Simulation summary

At the HSE06@PBE level, the (010) facet of ordered In0.4Ga0.2Al0.4P (Cm) (t_film = 4.0 Å) shows a theoretical smallest direct gap of 2.859 eV.